According to r2SCAN, AlCuNb2 [#47] has a maximum distance from Cu to its first-shell neighbors of 2.835 Å. According to r2SCAN, B2GaPSb2 [#38] has a theoretical bandgap energy of 0.00 eV. At the r²SCAN+D4 level, B2NP [#38] (at 2 GPa) (remark: doubtful) shows a directionally averaged hole effective mass (harmonic mean) of 0.448 m0. At the revPBE level, Li2TaNbO6 [C2] shows a theoretical direct band gap of 3.897 eV. At the PBEsol level, CdCoSe2 [R3m] shows a density of 5.999 g/cm³, a mean distance to the closest neighbouring atom of 2.395 Å, an a of 3.965 Å, a lattice parameter c of 20.08 Å and an average distance from the Se site to its 4 nearest neighbors of 2.470 Å. According to r2SCAN, LuO3Sc [#146] has an enthalpy of formation of -3.85 eV atom⁻¹. According to PBE, Bi2FeO6Sc [#146] has a directionally averaged hole effective mass (harmonic mean) of 3.202 m0 and a highest spin magnetic moment among all atomic sites of 3.924 Bohr magnetons. According to PBEsol, AlGa2InO6 [#146] (+1.5% uniaxial strain along [0001], other dimensions held) has a theoretical bandgap energy of 2.54 eV. At the r2SCAN level, TiSi (titanium monosilicide) [#65] (+3% biaxial strain in the (001) plane, other dimensions held) shows a min. optical phonon freq. at Γ (imag. as negative) of 120.6 1/cm. At the PBE level, Ge4IrMn6 [#166] shows a highest spin magnetic moment among all atomic sites of 2.490 Bohr magnetons. According to HSE06@PBE, GaAl3As4 [Cm] (+3% shear strain between [001] and [010]) has a theoretical bandgap energy of 1.66 eV. Measurements on unstrained Ga0.25Al0.75As (alloy, F-43m) find a band gap of 2.0 eV (300 K, indirect, Schottky barrier photoresponse). At the WC level, LiNaTe2 [#156] (remark: doubtful) shows a density of electronic states g(E) within roughly 0.2 eV on either side of the Fermi level of 0.087 states/eV per atom.